* In₂Ca (P6₃/mmc): r²SCAN+SOC electronic DOS in a window of about ±0.4 eV centered on the Fermi energy 0.141 states/eV per atom